First-principles data

When CuFeF5 in P-1 is calculated with r2SCAN+U, the magnetic moment is 0.0 μB per atom.